DFT results

formula	space group	case	method	electron work function [eV]	expt.
MoSi	P4/nmm	(001) facet	r2SCAN	4.33	-
Sm2BiO2	I4/mmm	(001) surface	r2SCAN+rVV10	5.39	-
Zr9C4O2	C2/m	(310) facet	r2SCAN	3.27	-
Ga5Ge	Cmmm	(131) facet	r2SCAN	4.24	-
La3Ga4Ge4	P2/m	(103) facet	r2SCAN+rVV10	3.79	-
KCaPt6B2	P6/mmm	(0001) surface	r2SCAN+rVV10	3.10	-
Hf5N2	C2/c	(510) facet	LDA	4.17	-
Pt2Al	Pnma	(013) facet	r2SCAN	5.14	-
CaPtIn2	Cmcm	(130) facet	r2SCAN	3.76	-
U2C2Se	C2/c	(101) facet	r2SCAN+rVV10	2.92	-
Mg14Ag13	Pm-3m	(110) facet	r2SCAN	4.07	-
La5Al2	Ibam	(110) surface	r2SCAN	2.97	-
Ti2W2C3	C2/m	(101) facet	r2SCAN	4.13	-
FeCo4Al	C2/m	(310) facet	r2SCAN	4.76	-
Mg4NiSn	Immm	(001) facet, spin-restricted	r2SCAN	4.09	-
4H-BaRhO3	-	(11-20) facet	r2SCAN	4.73	-
Bi2SbSe	R-3m	(10-14) surface	r2SCAN+rVV10	3.92	-
Hf4PdCu	P4/mmm	(110) facet	r2SCAN	3.90	-
La2In3Sn3	Pmmm	(011) facet	r2SCAN	3.73	-
Fe4Co5Ge	C2/m	(001) facet	r2SCAN	4.41	-
FeNiSb4	P21/c	(11-1) facet	r2SCAN	4.64	-
PdPt4	I4/m	(231) facet	r2SCAN	5.40	-
Ta2Co3Si	P63/mmc	(10-12) facet	r2SCAN	4.12	-
Zr6N	P-3m1	(01-12) surface	r2SCAN	3.77	-
Sc5Pb3	P63/mcm	(0001) facet	r2SCAN+rVV10	3.18	-
CaB4	P4/mbm	(111) facet	LDA	3.69	-
CePt2Be2N	I4/mmm	(116) surface	PBEsol	3.89	-
Ti6PtBi	Pm-3	(321) surface	r2SCAN	3.64	-
beta-tin Ge	-	(321) facet	r2SCAN	4.60	Ge (diamond, Fd-3m): work function = 4.8 eV
CaLaPd4Si4	P4/mmm	(102) facet	r2SCAN	3.53	-
Hf3Pd3Al2	Cmcm	(130) facet	r2SCAN	4.48	-
α-LiBi	-	(100) facet	r2SCAN	3.90	-